compound, symmetry, functional, result
lead bismuth sulfide PbBi₂S₄, Pnma, r²SCAN + SOC, valence spin splitting 0.00 meV; valence spin splitting coefficient α 0.00 eV Å; conduction spin splitting 0.00 meV; conduction spin splitting coefficient α 0.00 eV Å
Ba₂SiSe₄, Ama2, r²SCAN+rVV10, distance to the next valence band 0.00 eV